DFT-r2SCAN gives Pd2ZnAs in Cmcm a ρ of 9.37 g cm⁻³, an energy relative to competing phases of 95 meV atom⁻¹, an E_coh of 3.52 eV/atom and a density of states at the Fermi energy of 0.37 per eV per atom.

DFT-r2SCAN gives Nb2FeSi2 in C2/m a heat of formation of -0.56 eV/atom.

DFT-r2SCAN gives Cr4Se3S in P2 a largest local moment of 3.40 μB, a μ0M of 0.00 T and an E(lowest non-FM order) − E(FM) of -19 meV per magnetic atom.

r2SCANh gives Na2PdS2 in Cmc2_1 a heat of formation of -1.03 eV/atom.

DFT-r2SCAN gives Ni2CdB2 in Cmmm a ρ of 8.14 g cm⁻³, an energy relative to competing phases of 110 meV atom⁻¹, an E_coh of 4.64 eV/atom and a density of states at the Fermi energy of 0.24 per eV per atom.

DFT-r2SCAN gives EuPd2P2 in I4/mmm a ρ of 8.28 g cm⁻³, an energy relative to competing phases of -10 meV atom⁻¹, an E_coh of 4.42 eV/atom and a density of states at the Fermi energy of 0.50 per eV per atom.

r2SCAN+rVV10 predicts that Li5Pd6In5 in P-1 has a heat of formation of -0.52 eV/atom.

DFT-PBE predicts that W2P in P4/nmm has a ρ of 14.84 g cm⁻³, an energy relative to competing phases of 129 meV atom⁻¹, an E_coh of 6.90 eV/atom and a density of states at the Fermi energy of 0.45 per eV per atom.

r2SCAN+rVV10 gives RbMnO2 in Cmcm a shear modulus G of 17 GPa and a Young's modulus of elasticity of 45 GPa.

r2SCAN+rVV10 predicts that BaGa2Te4 in Cccm has a ρ of 5.35 g cm⁻³, an energy relative to competing phases of -47 meV atom⁻¹ and an E_coh of 3.55 eV/atom.

HSE06+D3 gives Hf2Sn2Se5S in Pmn2_1 a theoretical band gap of 1.09 eV.

DFT-PBE gives LiScSi in P-62m a magnetic moment of 0.00 Bohr magnetons per atom.

GW (G0W0@r2SCAN) predicts that rhombohedral Al4C3 in R-3m has a theoretical band gap of 2.40 eV. Measurements on it find a band gap of 3.0 eV (approximate value).

DFT-r2SCAN gives KEu2Mg4Ge4 in Immm a shear modulus G of 37.3 GPa and a Young's modulus of elasticity of 88 GPa.

DFT-PBE predicts that PbTeS11 in P1 has a heat of formation of -0.02 eV/atom.

optB86b-vdW predicts that Au3I2Br in C2/m has a magnetic moment of 0.00 Bohr magnetons per atom.